DFT results

w-aluminum nitride
functional: r2SCAN meta-GGA
crystal density: 3.277 g/cm3
average nearest-neighbor distance: 1.887 Å
lattice parameter a: 3.105 Å
cell parameter along the c axis: 4.975 Å
Al-site bond length averaged over the 4 nearest neighbours: 1.890 Å
experiment: density = 3.26 g/cm³ (wurtzite, 300 K), a = 3.11, c = 4.98 Å (wurtzite, 298 K, ultrafine powder, X-ray diffraction)